formula	space group	system	theory	remark	result
CrB-type AlZr	Cmcm, orthorhombic	-	TASK	not checked against measurements	areal ballistic conductance for transport normal to the (001) plane 0.405 ×10¹⁵ S/m²; areal ballistic conductance for transport normal to the (100) plane 0.808 ×10¹⁵ S/m²; areal ballistic conductance for transport normal to the (010) plane 0.398 ×10¹⁵ S/m²; areal ballistic conductance for transport normal to the (110) plane 0.783 ×10¹⁵ S/m²; areal ballistic conductance for transport normal to the (101) plane 0.707 ×10¹⁵ S/m²; areal ballistic conductance for transport normal to the (011) plane 0.405 ×10¹⁵ S/m²
Cu2LaSi2	I4/mmm, tetragonal	r2SCAN-relaxed structure	r2SCAN + SOC	-	areal ballistic conductance for transport normal to the (001) plane 0.505 ×10¹⁵ S/m²; areal ballistic conductance for transport normal to the (100) plane 0.480 ×10¹⁵ S/m²; areal ballistic conductance for transport normal to the (110) plane 0.453 ×10¹⁵ S/m²; areal ballistic conductance for transport normal to the (101) plane 0.488 ×10¹⁵ S/m²; areal ballistic conductance for transport normal to the (111) plane 0.464 ×10¹⁵ S/m²
In3Pd2	P-3m1, trigonal	r2SCAN-relaxed structure	GGA-PBEsol	-	areal ballistic conductance for transport normal to the (0001) plane 0.419 ×10¹⁵ S/m²; areal ballistic conductance for transport normal to the (10-10) plane 0.542 ×10¹⁵ S/m²; areal ballistic conductance for transport normal to the (11-20) plane 0.528 ×10¹⁵ S/m²; areal ballistic conductance for transport normal to the (10-11) plane 0.520 ×10¹⁵ S/m²
fcc calcium	-	-	RPBE	not checked against measurements	areal ballistic conductance for transport normal to the (001) plane 0.634 ×10¹⁵ S/m²; areal ballistic conductance for transport normal to the (110) plane 0.587 ×10¹⁵ S/m²; areal ballistic conductance for transport normal to the (111) plane 0.581 ×10¹⁵ S/m²; ballistic conductance per area, mean over all planes 0.599 ×10¹⁵ S/m²
Sn2Zr	Fddd, orthorhombic	crystal structure from r²SCAN, cell edges a, b, c in order of increasing length	HSE	-	areal ballistic conductance for transport normal to the (111) plane 0.420 ×10¹⁵ S/m²
SnAgLi2	F-43m, cubic	-	r2SCAN + SOC	not checked against measurements	areal ballistic conductance for transport normal to the (001) plane 0.600 ×10¹⁵ S/m²; areal ballistic conductance for transport normal to the (110) plane 0.601 ×10¹⁵ S/m²; areal ballistic conductance for transport normal to the (111) plane 0.617 ×10¹⁵ S/m²; ballistic conductance per area, mean over all planes 0.606 ×10¹⁵ S/m²
Rh2KP2	I4/mmm, tetragonal	r2SCAN-relaxed structure	r2SCAN + SOC	-	areal ballistic conductance for transport normal to the (001) plane 0.0691 ×10¹⁵ S/m²; areal ballistic conductance for transport normal to the (100) plane 0.389 ×10¹⁵ S/m²; areal ballistic conductance for transport normal to the (110) plane 0.382 ×10¹⁵ S/m²; areal ballistic conductance for transport normal to the (101) plane 0.374 ×10¹⁵ S/m²; areal ballistic conductance for transport normal to the (111) plane 0.375 ×10¹⁵ S/m²
Al2Ni6Y3	Im-3m, cubic	r2SCAN-relaxed structure	LAK	-	areal ballistic conductance for transport normal to the (001) plane 0.266 ×10¹⁵ S/m²; areal ballistic conductance for transport normal to the (110) plane 0.270 ×10¹⁵ S/m²; areal ballistic conductance for transport normal to the (111) plane 0.271 ×10¹⁵ S/m²
Bi2Pd3S2	I2_13, cubic	r2SCAN-relaxed structure	r²SCAN	-	areal ballistic conductance for transport normal to the (001) plane 0.251 ×10¹⁵ S/m²; areal ballistic conductance for transport normal to the (110) plane 0.253 ×10¹⁵ S/m²; areal ballistic conductance for transport normal to the (111) plane 0.259 ×10¹⁵ S/m²
Ni2LuGe2	I4/mmm, tetragonal	r2SCAN-relaxed structure	LAK	-	areal ballistic conductance for transport normal to the (001) plane 0.772 ×10¹⁵ S/m²; areal ballistic conductance for transport normal to the (100) plane 0.645 ×10¹⁵ S/m²; areal ballistic conductance for transport normal to the (110) plane 0.622 ×10¹⁵ S/m²; areal ballistic conductance for transport normal to the (101) plane 0.687 ×10¹⁵ S/m²; areal ballistic conductance for transport normal to the (111) plane 0.646 ×10¹⁵ S/m²
Nb5Pd4As4	I4/m	r2SCAN structure	LAK	-	areal ballistic conductance for transport normal to the (001) plane 0.324 ×10¹⁵ S/m²; areal ballistic conductance for transport normal to the (100) plane 0.274 ×10¹⁵ S/m²; areal ballistic conductance for transport normal to the (110) plane 0.273 ×10¹⁵ S/m²; areal ballistic conductance for transport normal to the (101) plane 0.321 ×10¹⁵ S/m²; areal ballistic conductance for transport normal to the (111) plane 0.316 ×10¹⁵ S/m²
Ir2La3	R-3, rhombohedral	r2SCAN-relaxed structure	HSE	the structure isn't fully relaxed	areal ballistic conductance for transport normal to the (0001) plane 0.237 ×10¹⁵ S/m²; areal ballistic conductance for transport normal to the (10-10) plane 0.249 ×10¹⁵ S/m²; areal ballistic conductance for transport normal to the (11-20) plane 0.248 ×10¹⁵ S/m²; areal ballistic conductance for transport normal to the (10-11) plane 0.249 ×10¹⁵ S/m²
alpha-Ti	P63/mmc	-	GGA-PBEsol	not checked against measurements; the lattice has imaginary phonons at 295 K in one or more functionals	areal ballistic conductance for transport normal to the (0001) plane 0.737 ×10¹⁵ S/m²; areal ballistic conductance for transport normal to the (10-10) plane 0.626 ×10¹⁵ S/m²; areal ballistic conductance for transport normal to the (11-20) plane 0.648 ×10¹⁵ S/m²; areal ballistic conductance for transport normal to the (10-11) plane 0.658 ×10¹⁵ S/m²; ballistic conductance per area, mean over all planes 0.670 ×10¹⁵ S/m²
Y3AlC	Pm-3m	r2SCAN structure	r2SCAN + SOC	its Fermi surface is small, so slight doping could change this greatly	areal ballistic conductance for transport normal to the (001) plane 0.0360 ×10¹⁵ S/m²; areal ballistic conductance for transport normal to the (110) plane 0.0331 ×10¹⁵ S/m²; areal ballistic conductance for transport normal to the (111) plane 0.0335 ×10¹⁵ S/m²
CsCl-type InRh	-	r2SCAN-relaxed structure	r2SCAN + SOC	the lattice has imaginary phonons at 295 K in one or more functionals	areal ballistic conductance for transport normal to the (001) plane 0.587 ×10¹⁵ S/m²; areal ballistic conductance for transport normal to the (110) plane 0.540 ×10¹⁵ S/m²; areal ballistic conductance for transport normal to the (111) plane 0.557 ×10¹⁵ S/m²
Ag8Ca3	Im-3m, cubic	r2SCAN-relaxed structure	r2SCAN + SOC	-	areal ballistic conductance for transport normal to the (001) plane 0.353 ×10¹⁵ S/m²; areal ballistic conductance for transport normal to the (110) plane 0.359 ×10¹⁵ S/m²; areal ballistic conductance for transport normal to the (111) plane 0.362 ×10¹⁵ S/m²
MnP-type zirconium monotelluride	-	r²SCAN geometry, b < c < a setting	HSE	-	areal ballistic conductance for transport normal to the (001) plane 0.130 ×10¹⁵ S/m²; areal ballistic conductance for transport normal to the (100) plane 0.160 ×10¹⁵ S/m²; areal ballistic conductance for transport normal to the (010) plane 0.191 ×10¹⁵ S/m²; areal ballistic conductance for transport normal to the (110) plane 0.190 ×10¹⁵ S/m²; areal ballistic conductance for transport normal to the (101) plane 0.142 ×10¹⁵ S/m²; areal ballistic conductance for transport normal to the (011) plane 0.179 ×10¹⁵ S/m²
Rh2Ge	Pnma, orthorhombic	geometry optimized at the r²SCAN level, axis convention b < a < c	r²SCAN	-	areal ballistic conductance for transport normal to the (111) plane 0.504 ×10¹⁵ S/m²
RhBe	Pm-3m	-	HSE	not checked against measurements	areal ballistic conductance for transport normal to the (001) plane 1.19 ×10¹⁵ S/m²; areal ballistic conductance for transport normal to the (110) plane 1.20 ×10¹⁵ S/m²; areal ballistic conductance for transport normal to the (111) plane 1.21 ×10¹⁵ S/m²; ballistic conductance per area, mean over all planes 1.20 ×10¹⁵ S/m²
rhodplumsite (Pb2Rh3S2)	-	r2SCAN-relaxed structure	GGA-PBEsol	-	areal ballistic conductance for transport normal to the (0001) plane 0.344 ×10¹⁵ S/m²; areal ballistic conductance for transport normal to the (10-10) plane 0.358 ×10¹⁵ S/m²; areal ballistic conductance for transport normal to the (11-20) plane 0.354 ×10¹⁵ S/m²; areal ballistic conductance for transport normal to the (10-11) plane 0.360 ×10¹⁵ S/m²
ZnPt5As	P4/mmm, tetragonal	r2SCAN-relaxed structure	r2SCAN + SOC	-	areal ballistic conductance for transport normal to the (001) plane 0.410 ×10¹⁵ S/m²; areal ballistic conductance for transport normal to the (100) plane 0.443 ×10¹⁵ S/m²; areal ballistic conductance for transport normal to the (110) plane 0.456 ×10¹⁵ S/m²; areal ballistic conductance for transport normal to the (101) plane 0.450 ×10¹⁵ S/m²; areal ballistic conductance for transport normal to the (111) plane 0.458 ×10¹⁵ S/m²
HgHf2	I4/mmm, tetragonal	r2SCAN-relaxed structure	GGA-PBEsol	the lattice has imaginary phonons at 295 K in one or more functionals	areal ballistic conductance for transport normal to the (001) plane 0.487 ×10¹⁵ S/m²; areal ballistic conductance for transport normal to the (100) plane 0.601 ×10¹⁵ S/m²; areal ballistic conductance for transport normal to the (110) plane 0.631 ×10¹⁵ S/m²; areal ballistic conductance for transport normal to the (101) plane 0.592 ×10¹⁵ S/m²; areal ballistic conductance for transport normal to the (111) plane 0.625 ×10¹⁵ S/m²
TaSnS2	P6_3/mmc, hexagonal	r2SCAN-relaxed structure	GGA-PBEsol	-	areal ballistic conductance for transport normal to the (0001) plane 0.114 ×10¹⁵ S/m²; areal ballistic conductance for transport normal to the (10-10) plane 0.346 ×10¹⁵ S/m²; areal ballistic conductance for transport normal to the (11-20) plane 0.329 ×10¹⁵ S/m²; areal ballistic conductance for transport normal to the (10-11) plane 0.347 ×10¹⁵ S/m²
PdLaO3	Pnma, orthorhombic	relaxed using the r2SCAN functional, c the shortest axis and b the longest	r²SCAN	-	areal ballistic conductance for transport normal to the (001) plane 0.484 ×10¹⁵ S/m²; areal ballistic conductance for transport normal to the (100) plane 0.515 ×10¹⁵ S/m²; areal ballistic conductance for transport normal to the (010) plane 0.223 ×10¹⁵ S/m²; areal ballistic conductance for transport normal to the (110) plane 0.427 ×10¹⁵ S/m²; areal ballistic conductance for transport normal to the (101) plane 0.424 ×10¹⁵ S/m²; areal ballistic conductance for transport normal to the (011) plane 0.408 ×10¹⁵ S/m²
GaRhLi2	F-43m, cubic	-	HSE	not checked against measurements	areal ballistic conductance for transport normal to the (001) plane 0.820 ×10¹⁵ S/m²; areal ballistic conductance for transport normal to the (110) plane 0.771 ×10¹⁵ S/m²; areal ballistic conductance for transport normal to the (111) plane 0.775 ×10¹⁵ S/m²; ballistic conductance per area, mean over all planes 0.792 ×10¹⁵ S/m²
Pd2Mg	Pnma, orthorhombic	geometry optimized at the r²SCAN level, axis convention b < a < c	GGA-PBEsol	-	areal ballistic conductance for transport normal to the (111) plane 0.396 ×10¹⁵ S/m²
Sn2Sc	I4_1/amd, tetragonal	r2SCAN-relaxed structure	r²SCAN	-	areal ballistic conductance for transport normal to the (001) plane 0.286 ×10¹⁵ S/m²; areal ballistic conductance for transport normal to the (100) plane 0.525 ×10¹⁵ S/m²; areal ballistic conductance for transport normal to the (110) plane 0.505 ×10¹⁵ S/m²; areal ballistic conductance for transport normal to the (101) plane 0.522 ×10¹⁵ S/m²; areal ballistic conductance for transport normal to the (111) plane 0.504 ×10¹⁵ S/m²
NiYGe	Pnma, orthorhombic	geometry optimized at the r²SCAN level, axis convention b < a < c	r2SCAN + SOC	-	areal ballistic conductance for transport normal to the (111) plane 0.518 ×10¹⁵ S/m²
ZnLi2Si	P6_3/mmc, hexagonal	r2SCAN-relaxed structure	r²SCAN	-	areal ballistic conductance for transport normal to the (0001) plane 0.0720 ×10¹⁵ S/m²; areal ballistic conductance for transport normal to the (10-10) plane 0.204 ×10¹⁵ S/m²; areal ballistic conductance for transport normal to the (11-20) plane 0.204 ×10¹⁵ S/m²; areal ballistic conductance for transport normal to the (10-11) plane 0.191 ×10¹⁵ S/m²
tetragonal yttrium dicarbide	-	-	r²SCAN	not checked against measurements	areal ballistic conductance for transport normal to the (001) plane 0.823 ×10¹⁵ S/m²; areal ballistic conductance for transport normal to the (100) plane 0.657 ×10¹⁵ S/m²; areal ballistic conductance for transport normal to the (110) plane 0.606 ×10¹⁵ S/m²; areal ballistic conductance for transport normal to the (101) plane 0.709 ×10¹⁵ S/m²; areal ballistic conductance for transport normal to the (111) plane 0.647 ×10¹⁵ S/m²; ballistic conductance per area, mean over all planes 0.704 ×10¹⁵ S/m²
In3Pt2	P-3m1, trigonal	r2SCAN-relaxed structure	HSE	-	areal ballistic conductance for transport normal to the (0001) plane 0.314 ×10¹⁵ S/m²; areal ballistic conductance for transport normal to the (10-10) plane 0.453 ×10¹⁵ S/m²; areal ballistic conductance for transport normal to the (11-20) plane 0.443 ×10¹⁵ S/m²; areal ballistic conductance for transport normal to the (10-11) plane 0.420 ×10¹⁵ S/m²
SrNiIn4	Cmcm	r2SCAN structure, axes a < c < b	r²SCAN	-	areal ballistic conductance for transport normal to the (001) plane 0.436 ×10¹⁵ S/m²; areal ballistic conductance for transport normal to the (100) plane 0.552 ×10¹⁵ S/m²; areal ballistic conductance for transport normal to the (010) plane 0.362 ×10¹⁵ S/m²; areal ballistic conductance for transport normal to the (110) plane 0.545 ×10¹⁵ S/m²; areal ballistic conductance for transport normal to the (101) plane 0.526 ×10¹⁵ S/m²; areal ballistic conductance for transport normal to the (011) plane 0.439 ×10¹⁵ S/m²